Computed values

Compound & Symmetry & Case & Theory & Remark & Result & observed \\
\hline
Pt5Al & P4/mmm & neutral Pt vacancy (site 2 of 3), 54-atom host supercell, Al-rich regime & r²SCAN & - & formation enthalpy 0.8 eV & - \\
ordered W0.5Mo0.5C & Imm2 & - & GGA-PBEsol & - & calculated band-gap energy 0.0 eV & W0.5Mo0.5C (hexagonal, P-6m2): band gap = 0 eV (a metal, no gap) \\
Au8Ga2Sb (110) surface & C2/m & 11.2 Å slab & BEEF-vdW & - & calculated band-gap energy 0.0 eV & - \\
Zr2RuGe2 & P4/mbm & - & r²SCAN & - & electronic density of states near the Fermi level (within about 0.4 eV) 0.389 states/eV per atom & - \\
Heusler ZrNi2In (110) surface & Fm-3m & 4.4 Å slab & vdW-DF-C09 & - & work function φ 3.8 eV & - \\
Rb2Cu2HfTe4 (110) surface & C2/m & 11.9 Å slab & HSEsol & - & calculated band-gap energy 1.2 eV & - \\
In3Te4 & R-3m & Cd replacing In (site 1 of 2), 1/12 substitution & r2SCAN+D3(BJ) & doubtful & electronic density of states near the Fermi level (within about 0.4 eV) 0.207 states/eV per atom & - \\
LaPtSiGe & Amm2 & - & r²SCAN & - & mean interatomic distance between germanium and its 3 nearest neighbouring atoms 2.495 Å & - \\